DFT results

Meep, on r2SCAN run on L21 Ru2TaAl finished: ER of the wire-grid polarizer (WGP) at 248 nm = 31.1 dB, wire-grid transmittance T at λ = 248 nm = 52 %